First-principles data

As in place of one Si atom in the top plane of the Si-terminated C49-TiSi2(021) surface, axes a < c < b | r2SCAN+rVV10 on rescaled rev-vdW-DF2 geometries (remark: the same calculation in rev-vdW-DF2 missed its lab check on pure metals; the real surface would probably be partly covered by its own adatoms) | reaction energy of As-for-Si substitution by AsH3 gas, with 3/2 H2(g) and solid Si as by-products -1.76 eV | E_seg (vs. equivalent site 5.4 Å deep, negative when this site is preferred) -1.36 eV
In_Si in the topmost plane of tetragonal MoSi2(112) (Si termination) | RPBE on rescaled rev-vdW-DF2 geometries (remark: the same calculation in rev-vdW-DF2 missed its lab check on pure metals) | reaction energy of In-for-Si substitution by InH3 gas, with 3/2 H2(g) and solid Si as by-products -1.78 eV | E_seg (vs. equivalent site 4.4 Å deep, negative when this site is preferred) -2.41 eV
N substituting for one Ni atom at a depth of 4.0 Å in Ni/Si-terminated NiSi(111), lattice constants ordered b < a < c, nitrogen displaced from the site upon relaxation | BEEF-vdW on rescaled rev-vdW-DF2 geometries (remark: the same calculation in rev-vdW-DF2 missed its lab check on pure metals) | reaction energy for substituting N for Ni, consuming NH3(g) and releasing 3/2 H2(g) and ferromagnetic Ni(s) 2.61 eV
single W_Rh defect on a site 4.5 Å under the stepped (211) surface of Rh | r2SCAN+rVV10 on rescaled rev-vdW-DF2 geometries (remark: the same calculation in rev-vdW-DF2 missed its lab check on pure metals; the slab may have a lower magnetic state) | E_f(W_Rh) with respect to solid W and Rh -0.87 eV
substitutional I at a site 2.1 Å below the Cu(111) surface | rev-vdW-DF2 (remark: this method missed its lab check on pure metals; metastable, as a structure with a displaced host atom lies over 1 eV lower) | E_sub (I from HI(g) − ½H2(g), Cu to Cu(s)) 2.24 eV | E_seg (vs. equivalent site 4.1 Å deep, negative when this site is preferred) -0.17 eV
Mn in place of one Mo atom in the top plane of the Mo(110) surface | r2SCAN+rVV10 on rescaled rev-vdW-DF2 geometries (remark: the same calculation in rev-vdW-DF2 missed its lab check on pure metals) | substitution energy relative to an isolated Mn atom and bulk Mo -3.69 eV | E_seg (vs. equivalent site 4.4 Å deep, negative when this site is preferred) -0.63 eV
Al3Ti(110) slab with one N atom substituted at the Ti site 1.3 Å below its Al-terminated surface, N moves off-site on relaxation | rev-vdW-DF2 (remark: this method missed its lab check on pure metals; metastable, as a structure with a displaced host atom lies lower) | reaction energy of N-for-Ti substitution by NH3 gas, with 3/2 H2(g) and solid Ti as by-products 2.06 eV | E_seg (vs. equivalent site 4.0 Å deep, negative when this site is preferred) 0.01 eV
Cu substituting for one Si atom at a depth of 3.8 Å in Co/Si-terminated CoSi2(110) | BEEF-vdW on rescaled rev-vdW-DF2 geometries (remark: the same calculation in rev-vdW-DF2 missed its lab check on pure metals) | E_f(Cu_Si) with respect to solid Cu and Si 1.37 eV
single Ta_Ir defect on a site 0.7 Å under the stepped (211) surface of Ir | BEEF-vdW on rescaled rev-vdW-DF2 geometries (remark: the same calculation in rev-vdW-DF2 missed its lab check on pure metals) | E_f(Ta_Ir) with respect to solid Ta and Ir -2.04 eV | E_seg (vs. equivalent site 4.6 Å deep, negative when this site is preferred) -0.05 eV
F substituting for one Ru atom at a depth of 4.2 Å in Al/Ru-terminated RuAl(110), F moves off-site on relaxation | rev-vdW-DF2 (remark: this method missed its lab check on pure metals) | E_sub (F from HF(g) − ½H2(g), Ru to Ru(s)) 2.33 eV
Ge in place of one Si atom in the top plane of the Si-terminated tetragonal WSi2(112) surface | BEEF-vdW on rescaled rev-vdW-DF2 geometries (remark: the same calculation in rev-vdW-DF2 missed its lab check on pure metals) | E_f(Ge_Si) with respect to solid Ge and Si -0.27 eV | E_seg (vs. equivalent site 4.4 Å deep, negative when this site is preferred) -1.04 eV
Cu in place of one Ru atom in the top plane of the stepped Ru(10-15) surface | BEEF-vdW on rescaled rev-vdW-DF2 geometries (remark: the same calculation in rev-vdW-DF2 missed its lab check on pure metals) | E_f(Cu_Ru) with respect to solid Cu and Ru -0.34 eV | E_seg (vs. equivalent site 3.9 Å deep, negative when this site is preferred) -1.14 eV